{"compound": "clean Si(001)-2×1 with −3.0% in-plane biaxial strain", "system": "reaction Sn (second layer) + Si (top layer) → Sn (top layer) + Si (second layer) (direct exchange between the top two layers; the two bonded atoms swap places directly, with no adatom or vacancy to help), surface cell area 2.22 nm²", "method": "r2SCAN+rVV10", "zero-point correction to the activation barrier [eV]": -0.02, "zero-point correction to the reaction energy [eV]": 0.01}